polar orthorhombic HfO<sub>2</sub> containing Zr on 75% of the cation sites in a planar arrangement, adjacent cation planes normal to the a axis being filled in turn, stress-free, Zr24Hf8O64 cell
functional: r2SCAN meta-GGA
mean static dielectric constant at fixed strain: 24.7
static dielectric constant along the long a axis at fixed strain: 21.2
κ along b (static, fixed strain): 26.9
static relative permittivity ε<sub>r</sub> along the polar c-axis at constant strain: 26.1